DFT results

Experiment gives SrTiO3 (Pm-3m) an electronic permittivity of 6.1 (from refractive index squared). Experiment gives SrTiO3 (cubic, Pm-3m) a refractive index of 2.409 (at 589 nm, synthetic). Experiment gives SrTiO3 (phase not stated) a size of the birefringence of 0.0024 (single crystal, fully 18O-substituted, approximate low-temperature maximum, under 1.40 kV/cm along [110], rotating analyzer). DFT-r2SCAN gives SrTiO3 in R3c a minimum optical phonon frequency ω_min at the Γ point (imaginary modes negative) of 25.40 1/cm, a direction-averaged optical dielectric constant of 5.489, a static refractive index n(0) averaged over directions of 2.343 and a birefringence (n_e − n_o) of -0.030.
DFT-r2SCAN predicts that Ga3AlAs3N in Pmm2 (in the unit cell of Ga3AlP3N) has a minimum optical phonon frequency ω_min at the Γ point (imaginary modes negative) of 64.60 1/cm.
EAM (force field) gives Pt4NiAu in P4/mmm a minimum optical phonon frequency ω_min at the Γ point (imaginary modes negative) of 44.54 1/cm.
DFT-PBEsol gives Ca2ZnCd3Ga2Al2 in C2 (+2.25% shear strain between [001] and [010]) a minimum optical phonon frequency ω_min at the Γ point (imaginary modes negative) of 48.60 1/cm.
PET-OMat-S (machine-learned potential) predicts that YPt3Ga4 in P4/mmm has a minimum optical phonon frequency ω_min at the Γ point (imaginary modes negative) of 52.89 1/cm.
SevenNet-0 (machine-learned potential) predicts that ZrCu2Ga in Fm-3m (-2.25% uniaxial strain along [111], other dimensions held) has a minimum optical phonon frequency ω_min at the Γ point (imaginary modes negative) of 108.9 1/cm.
DFT-r2SCAN predicts that In2GaP3 in I-4m2 has a minimum optical phonon frequency ω_min at the Γ point (imaginary modes negative) of 66.95 1/cm, an orientation-averaged phonon thermal conductivity at 300 K of 44.62 W/m·K, a κ_lat ⊥ c at 300 K of 48.45 W/m·K and a mean phonon thermal conductivity κ_ph at 300 K, excluding phonon-isotope scattering of 45.68 W/m·K.
PET-OMat-S+D3(BJ) (machine-learned potential) gives KInS in P21/m a minimum optical phonon frequency ω_min at the Γ point (imaginary modes negative) of 51.93 1/cm.
DFT-r2SCAN predicts that Ba4SbTe2I in I4/mmm has a minimum optical phonon frequency ω_min at the Γ point (imaginary modes negative) of 40.29 1/cm.
DFT-HSE06 gives Pt2Au in I4/mmm a minimum optical phonon frequency ω_min at the Γ point (imaginary modes negative) of 83.25 1/cm.
DFT-HSE06 gives Mg2Zn3CdS2Se4 in P1 (-3% biaxial strain in the (100) plane) a minimum optical phonon frequency ω_min at the Γ point (imaginary modes negative) of 50.87 1/cm.
DFT-PBEsol predicts that Heusler NbRu2Ga in Fm-3m has a minimum optical phonon frequency ω_min at the Γ point (imaginary modes negative) of 190.5 1/cm.